Within r²SCAN, amorphous Si54Al46 oxynitride with 11% N (remark: a learned potential made the glass) is found to have an εs of 6.161.
amorphous indium-silicon-tellurium (11 at.% In, 31 at.% Si and 58 at.% Te) was studied in r²SCAN (remark: a learned potential made the glass), where its εs equals 12.122.
amorphous Nb22.5Hf7.1O70.4 was studied in r²SCAN (remark: a learned potential made the glass), where its εs equals 19.308.
Within r²SCAN, amorphous Al27.9Na11.4Si4.4O56.3 (remark: a learned potential made the glass) is found to have an εs of 7.516.
amorphous In56Sn30Ga14 oxide was studied in r²SCAN (remark: a learned potential made the glass), where its εs equals 14.868.
amorphous arsenic-tellurium-selenium (19 at.% As, 34 at.% Te and 47 at.% Se) was studied in r2SCAN+rVV10 (remark: a learned potential made the glass), where its ε(0) equals 23.6.
Within r²SCAN, amorphous Si75Zr16Mg9 oxide (remark: a learned potential made the glass) is found to have an εs of 6.009.
Within r²SCAN, amorphous B11.3Ge8.1Zr8.1Si7.7O64.8 (remark: a learned potential made the glass) is found to have an εs of 7.177.
Within r²SCAN, amorphous Ti14.5La10.4Ta7.1Nb1.7O66.4 (remark: a learned potential made the glass) is found to have an εs of 24.689.
amorphous Al15Si10.6Ge6.6B4.4O63.4 was studied in r²SCAN (remark: a learned potential made the glass), where its εs equals 6.029.
amorphous Si29Se40Te31 was studied in r²SCAN (remark: a learned potential made the glass), where its εs equals 7.578.
Within r²SCAN, amorphous Si57Al32B11 oxide (remark: a learned potential made the glass) is found to have an εs of 4.607.
amorphous Hf56Al24Y20 oxynitride with 17% N was studied in r²SCAN (remark: a learned potential made the glass), where its εs equals 18.164.
Within r²SCAN, amorphous Zr61Ta33Nb6 oxide (remark: a learned potential made the glass) is found to have an εs of 21.171.
Within r²SCAN, amorphous Zr15.7Hf13.5Mg7.3O59N4.4 (remark: a learned potential made the glass) is found to have an εs of 20.308.
amorphous In34.4Sn2.7Si2O60.9 was studied in r²SCAN (remark: a learned potential made the glass), where its εs equals 14.544.